DFT results

We ran r²SCAN on cubic Y7HfPd8Bi8 [F-43m] and found that its net magnetic moment μ is 0.00 μB/atom.
When P on the S site in monoclinic PdGeS3 [C2/m] is calculated with the study of a defect (r²SCAN+rVV10, against HSE06's band edges), the ΔH_f of the defect at E_F = E_VBM + E_g/2 in its most favorable growth limit is 1.59 eV.
When orthorhombic Mg2ZnTeS2 [Cmc21] is calculated with HSE06, the cell volume per atom is 24.8 A^3/atom.
When orthorhombic Sr7Cu8FeO16 [Fmm2] is calculated with r²SCAN+U, the formation energy per atom is -1.83 eV per atom.
When Sc2Co [I4/mcm] is calculated with PBEsol, the D_calc is 4.62 g/cm^3, the signed distance to the hull of all other phases (positive above) is 18 meV atom⁻¹ and the DOS at E_F is 1.22 per eV per atom.
We ran r²SCAN on monoclinic Ti3Pd7 [C2/m] and found that its cell volume per atom is 14.9 A^3/atom.
When triclinic Gd8Lu7YO24 [P-1] is calculated with r²SCAN (remark: the magnetic order is undecided), the maximum local moment m_max is 6.85 μ_B, the spontaneous magnetization is 0.00 T and the ferromagnetic stabilization energy relative to the lowest competing magnetic order is -1 meV per magnetic atom.
We ran r²SCAN on monoclinic Cu2HgGeTeS3 [Cm] and found that its shear modulus G is 26 GPa and its modulus of elasticity is 69 GPa.